ZrGeTeSe$_3$ (Cmc2$_1$); r²SCAN+rVV10; mean onsite force constant of the zirconium atoms 194 N/m; mean onsite force constant of the germanium atoms 140 N/m; mean onsite force constant of the tellurium atoms 116 N/m; mean onsite force constant of the selenium atoms 115 N/m
TiMgKCl$_6$ (C2/c), at 300 K; r²SCAN+U+rVV10; cubic force at classical thermal amplitudes (% of harmonic) 23; % of heat-carrying phonon scattering from 4ph processes 17; coherences' conductivity κ$_C$ as a percentage of total lattice thermal conductivity 33
half-Heusler GaLiSi; r²SCAN; largest component of the Pockels tensor 0.29 pm/V; largest EO figure of merit n³r 21.1 pm/V; largest electro-optic n³r normalised to the permittivity along the field 1.06 pm/V; refractive index 4.167
α-NaSbS$_2$; r²SCAN; rms displacement of S along the a axis at 298 K 0.125 Å; rms displacement of S along the b axis at 298 K 0.152 Å; u$_{rms}$,∥c(S, 298 K) 0.115 Å
Sr4OF6 (P42/nmc), at 600 K; r²SCAN; lattice thermal conductivity 2.6 W m⁻¹ K⁻¹; lattice thermal conductivity without isotope scattering 2.6 W m⁻¹ K⁻¹; phonon thermal conductivity for a grain size of 100 nm 2.1 W m⁻¹ K⁻¹; lattice heat diffusivity 1.1 mm²/s; C$_V$ 2.30 MJ/(m³ K); specific-heat-weighted anharmonic phonon linewidth in percent of frequency 6.0
ordered Mg$_{0.8}$Zn$_{0.2}$Se (R3m), holes; r²SCAN with spin–orbit coupling; thermoelectric power (TEP) at 600 K with doping of 1e+18 per cubic centimetre 575 uV/K; thermoelectric power (TEP) at 600 K with doping of 1e+19 per cubic centimetre 379 uV/K; thermoelectric power (TEP) at 600 K with doping of 1e+20 per cubic centimetre 201 uV/K; thermoelectric power (TEP) at 600 K with doping of 1e+21 per cubic centimetre 88 uV/K
BaSiO3 (P212121), O 1s core level; HSE; BE relative to the VBM 527.14 eV
Sm3Au3Bi4 (I-43d); r²SCAN+rVV10 (remark: without LO-TO splitting); highest Γ-point phonon frequency 146 cm-1